Computed values

compound; space group; case; functional; remark; result
NH2(ads) on Al3Sc(111), mixed Al–Sc termination; -; supercell area of 1.16 nm²; r²SCAN+rVV10//rev-vdW-DF2; not checked against measurements; "mean formation energy per adsorbate (11.2 per nm², against NH3(g) and H2(g)) -0.72 eV; mean formation energy per adsorbate (12.1 per nm², against NH3(g) and H2(g)) -0.60 eV"
the gas-phase reaction Hf(MeCp)2(CH3)2 + SiH3NHSiH3 → Hf(N(SiH3)2)(MeCp)(CH3)2 + MeCpH; -; "second reactant: a molecular model of an imide bridge; surface modeled: silicon nitride; MeCpH: 1-methylcyclopentadiene"; PW6B95-D3(BJ)//ωB97X-D3(BJ); not checked against measurements; reaction enthalpy at 298 K 66.7 kJ/mol
CH3N(C)CHC* → CH3NC* + CHC* on Co(0001); -; -; RPBE//rev-vdW-DF2; not checked against measurements; reaction energy (each species adsorbed separately) -0.05 eV
hydroxylated α-Al2O3(0001) with 15.3 bridge-bonded OH per nm², in which 15.3 OH per nm² have been substituted by F; -; 1.37 nm² supercell; rev-vdW-DF2//r²SCAN+rVV10; -; shift of the vacuum level from the unmodified surface (against the potential deep in the slab) 3.32 eV
amorphous InGaZnO4 of low density (5.24 g/cm³); -; In atom (bonded to 5 O at 2.05 to 2.28 Å), defect-free, quenched sample 3; HSE06 on r²SCAN geometries; "such values missed their lab check, which had only other elements; a learned potential made the glass"; quadrupole coupling C_Q of ¹¹⁵In 219 MHz
gaseous InMeF2; -; name: difluoro(methyl)indium; ωB97M-V without VV10//ωB97X-D3(BJ); -; dipole moment 4.61 D
dissociation of adsorbed CHNH2 into CHNH* and H* on Al-terminated Al3Ti(110); -; -; harmonic transition-state theory on RPBE//rev-vdW-DF2; -; "log10 of the forward rate constant in s⁻¹ (200 °C) 3.0; log10 of the forward rate constant in s⁻¹ (300 °C) 4.7; log10 of the forward rate constant in s⁻¹ (400 °C) 5.9; log10 of the backward rate constant in s⁻¹ (300 °C, per site at unit coverages) 3.2"
*CH3C(O)CHC(CH2)O + *O → *CH2C(O)CHC(CH2)O + *OH on Mo(321); -; -; RPBE//rev-vdW-DF2; -; activation barrier from the separately adsorbed reactants 1.49 eV
Pt2Al3; P-3m1; off-center O on Pt's site; DFT (PBEsol); not checked against measurements; "formation energy relative to that of O's most stable site (extreme Pt-rich limit, where a native defect costs no energy) 0.00 eV; formation energy relative to that of O's most stable site (extreme Al-rich limit, where a native defect costs no energy) 0.00 eV; formation energy relative to that of O's most stable site (chemical potentials midway between their two extremes) 0.00 eV"
SiH2Cl2* dissociation to SiH2Cl* + Cl* over Si-terminated TiSi(210) (lattice constants b < c < a); -; -; optB88-vdW//rev-vdW-DF2; "the same calculation in rev-vdW-DF2 missed its lab check; it probably has a faster way to split"; "activation barrier from the adsorbed reactant 0.16 eV; energy of the transition state relative to the gas-phase reactant -1.29 eV"
bare Si(100), with buckled dimers (p(2×2)); -; C atom (bonded to O and 2 C, and to Si of the surface) of intact adsorbed acetylacetone (enol), coverage 0.85 per nm²; r²SCAN ΔSCF on r²SCAN+rVV10 geometries; at best metastable, as a reacted form is lower; core-level C 1s binding energy (from the vacuum level of the adsorbate-free surface, calibrated to one measured line) 290.64 eV
clean GaN(10-10) surface; -; etch step SF4(g) → F (on 1 Ga) + SF3 (on 1 Ga and 1 N) (SF4 breaking its S-F bond), cell area 0.99 nm²; HSE06-D3(BJ)//r²SCAN+rVV10; -; "calculated gap of the thin slab with its surface states (before the step) 2.82 eV; highest occupied level of the slab (before the step, relative to vacuum) -6.30 eV; lowest unoccupied level of the slab (before the step, relative to vacuum) -3.49 eV; calculated gap of the thin slab with its surface states (with the products adsorbed) 2.91 eV"
near-interfacial V_O defect containing 2 added H atoms, a-Al2O3 on a-SiO2; -; in the amorphous Al2O3, 2.1 Å away from interface 1; hybrid DFT (HSE06); one site in one model; net spin moment (charge state +2) 0.00 μB
the reaction SiHOC(CH3)(CHC(CH3)(O))* → SiOC(CH3)(CHC(CH3)(O))* + H* on Ru(10-15); -; -; harmonic transition-state theory on r²SCAN+rVV10//rev-vdW-DF2; the same calculation in rev-vdW-DF2 missed its lab check on barriers; log10 of the backward rate constant in s⁻¹ (300 °C, per site at unit coverages) 5.5
HfZrO4; Pc; vacancy of O next to a vacancy of O, polar orthorhombic phase, Hf and Zr in alternate (001) planes, charge 0, on the O site with 2 Hf at 2.12 to 2.24 Å and 2 Zr at 2.15 to 2.26 Å; DFT (r2SCAN); "such values missed their lab check, which had only other elements; the frozen core may make Hf's shifts 10 to 20% too large"; "initial-state Hf 4f binding-energy shift from the perfect crystal (one atom 1.7 Å from the defect's centre) -0.30 eV; initial-state Hf 4f binding-energy shift from the perfect crystal (one atom 3.1 Å from the defect's centre) -0.23 eV; initial-state Hf 4f binding-energy shift from the perfect crystal (one atom 3.2 Å from the defect's centre) -0.07 eV"
wurtzite BeO containing 16.7 at.% magnesium relative to total cations; -; fully relaxed Be40Mg8O48 supercell, one special quasi-random structure; hybrid DFT (HSE06); not checked against measurements; "static permittivity perpendicular to c (at fixed strain) 7.24; static permittivity along c (at fixed strain) 8.52; optical permittivity perpendicular to c 2.91; optical permittivity along c 2.95"
Si_2O≡Si dangling bond near the interface in Si(001)/SiO2/HfO2; -; 0.6 Å into the Si from interface 1, the upper (001) face of Si against SiO2, total charge 0, reaction: Si• + NH3 → Si-NH2 + H; hybrid DFT (HSE06); "one path at one site in one model; the bonds that change differ from those named; the released atom ends up bonded, not free; may include a change elsewhere in the stack; the products have a lower arrangement; not checked against measurements"; energy of the final state relative to the neutral dangling bond alone and NH3 in the gas -0.17 eV
neutral Sr atom interacting with a neutral Pb atom in vacuum; -; lowest-energy electronic solution found, head-on encounter, energy as E_CM; scalar-relativistic ωB97M-V; not checked against measurements; "distance of closest approach (at 300 eV) 0.989 Å; distance of closest approach (at 1000 eV) 0.734 Å; distance of closest approach (at 3000 eV) 0.531 Å"
HfF4(100) plus one HfF4 unit; -; reaction Hf* + 4 F* + 2 HCl(g) → HfF2Cl2(g) + 2 HF(g) at the added Hf atom (originally bonded to 6 F), 1.52 nm² supercell; r²SCAN+rVV10; this method missed its lab check on which materials etch; overall reaction energy per atom removed 2.48 eV
the aqueous cleavage of the Si-O bond of Si(OSiH3)F2-OSiH3 (a cluster model of SiO2) by water (helped by NH4⁺); -; 3 further explicit waters, etchant at 1 mol/L, associative path; ωB97M-V/C-PCM//B3LYP-D4; "this method missed its lab check; in ωB97M-V/SMD it lies below a neighboring minimum, so is no barrier from that side"; Gibbs energy of the third transition state relative to the separated reactants (H transfer, 25 °C) 60.5 kJ/mol
amorphous HfO2 with 6.7 OH per nm²; -; full inhibitor layer of (dimethylamino)trimethylsilane (bound by SiMe3(NMe2) + H* → SiC3H9* + C2H7N), 1.19 nm² cell, 2.5 molecules per nm²; HSE06-D3(BJ)//r²SCAN+rVV10; "r2SCAN+rVV10 missed its lab check on layers' densities and losses; one patch of a glass that a learned potential made; sensitive to the site"; "mean reaction energy per molecule -1.05 eV; reaction energy of putting back the most weakly held molecule -0.93 eV"
TiN(111), with a full layer of O in the places of the next N, and H on one O in three; -; intact adsorbed RuO4, coverage 1.08 per nm²; r²SCAN on r²SCAN+rVV10 geometries; "an idealized termination; partly dissociated, with a bond stretched by over 18%; a bond of the surface opens"; work function with the adsorbate 4.97 eV
amorphous Ga-Zn oxide (Ga:Zn = 1:2); -; "Zn atom (neighbours O at 1.91, 1.97, 2.06, 2.10 and 2.47 Å; nearest metal Zn at 2.91 Å; 3.53 Å from the defect) at interstitial H (charge 0; as H on metal; nearest metals Zn at 1.9 Å, Zn at 1.9 Å, Zn at 2.8 Å, Ga at 2.9 Å and Ga at 3.4 Å)"; LAK on r²SCAN geometries; "a learned potential made the glass; the structure isn't a minimum in HSE06; the isotropic part lacks core polarization; this form is never the stable one in HSE06"; "isotropic ⁶⁷Zn hyperfine coupling -4.7 MHz; principal ⁶⁷Zn hyperfine value (smallest in size) -3.3 MHz; principal ⁶⁷Zn hyperfine value (middle in size) -5.1 MHz; principal ⁶⁷Zn hyperfine value (largest in size) -5.6 MHz"
gaseous SeF6; -; name: selenium hexafluoride; ωB97M-V//ωB97X-D3(BJ); -; "F 2p share of the orbital emptied by vertical ionization 100 %; root-mean-square radius of the orbital emptied by vertical ionization 1.8 Å"